Calculations on SrPd2P4 in I4/mmm with PET-OMat-S (machine-learned potential) yield a volume of 20 Å³ per atom. With PBEsol+D3(BJ), we obtain for chalcopyrite AlGaP2 a volume of 20 Å³ per atom. Calculations on Ce3NaRb2S6 in C2/m, #12 with r²SCAN yield a formation energy of -2.1 eV per atom. With LDA, we obtain for BN in Fmm2, #42 a lowest optical phonon at the zone centre (negative if imaginary) of 729.6 cm⁻¹. Calculations on Ag2LiGaF6 in Fm-3m with SevenNet-0 (machine-learned potential) yield a bulk modulus of 59 GPa. Calculations on PbIn2I4 in C2/m, #12 with BEEF-vdW yield a mean electron effective mass of 0.44 electron masses. Calculations on NaAgTe in F-43m with PBEsol yield a hole mass (harmonic mean over directions) of 0.155 m_e, a shear modulus (Hill average) of 13.55 GPa, a Young's modulus (Hill average) of 36.27 GPa, an elastic constant C11 of 52.25 GPa and an elastic constant C12 of 29.93 GPa. Calculations on Pb3SnBa2O6 in P1, #1 with LDA (remark: doubtful: it includes the strain energy of another functional's geometry) yield an energy of mixing from BaSn2O3 and BaPb2O3 in the C2/c structure of -2.947 meV/atom.